DFT results

- Q³ α-cristobalite SiO2(101) surface (4.9 SiOH nm⁻²), band of the skeletal bend at C bonded to three C and Hf (3 modes per cell) at the reacting site after the step O-H* + Hf(MeCp)2Me(OMe) → O-Hf(MeCp)2(OMe)* + CH4, 1.6 nm² per periodic cell: r²SCAN+rVV10 (remark: such values missed their lab check in r2SCAN+rVV10; the product may have lower forms) harmonic wavenumber of the band's lowest mode 630 cm-1, harmonic wavenumber of the band's highest mode 644 cm-1
- amorphous Si3N4 with 4.3 NH2 and 4.3 NH per nm², band of the Si-N stretch of NH2 bonded to Si (mixed with the motion of the slab's own bonds; 6 modes per cell), 1.2 nm² cell: r²SCAN+rVV10 (remark: such values missed their lab check in r2SCAN+rVV10; one small patch, and a learned potential made the glass) harmonic wavenumber of the band's lowest mode 774 cm-1, harmonic wavenumber of the band's highest mode 850 cm-1, harmonic wavenumber (as seen by a field normal to the surface) 832 cm-1, harmonic wavenumber (as seen by a field parallel to the surface) 797 cm-1
- hydroxylated α-Al2O3(0001) with a bridging OH density of 15.3 nm⁻², band of the symmetric C-H stretch of CH2 bonded to C and Ru (2 modes per cell) at the reacting site after the step Ru(dmbd)(CO)3 → Ru(dmbd)(CO)2* + CO (dmbd = 2,3-dimethylbutadiene), 1.4 nm² per periodic cell: r²SCAN+rVV10 (remark: such values missed their lab check in r2SCAN+rVV10; the product may have lower forms) harmonic wavenumber of the band's lowest mode 3068 cm-1, harmonic wavenumber of the band's highest mode 3074 cm-1